Calculated properties

Within HSE06 hybrid DFT, rhombohedral Ag2HfWO6 (R3, rhombohedral) is found to have an a of 5.392 Å, a lattice parameter c of 16.52 Å, a calculated density of 8.073 g/cm^3 and a mean nearest-neighbour (NN) spacing of 2.028 Å.
monoclinic KMgCuS2 (P2/c, monoclinic) was studied in DFT (PBEsol), where its a equals 7.082 Å, its unit cell dimension b equals 5.281 Å, its lattice parameter c equals 6.413 Å, its calculated density equals 2.763 g/cm^3, its mean nearest-neighbour (NN) spacing equals 2.419 Å and its conventional-cell β equals 106.8 degrees.
Zr2TiTe6 (C2/m) was studied in rev-vdW-DF2, where its a equals 14.89 Å, its unit cell dimension b equals 3.872 Å, its lattice parameter c equals 9.427 Å, its calculated density equals 6.390 g/cm^3, its mean nearest-neighbour (NN) spacing equals 2.838 Å and its conventional-cell β equals 107.7 degrees.
Within DFT (PBEsol), CsClF (I4/mmm) is found to have an a of 4.229 Å, a lattice parameter c of 18.66 Å, a calculated density of 3.729 g/cm^3 and a mean nearest-neighbour (NN) spacing of 2.447 Å.